First-principles data

With GAM, we obtain for In3Ga2As2P3 (space group R3m) a lowest zone-center optical phonon frequency (negative if imaginary) of 38.07 cm-1.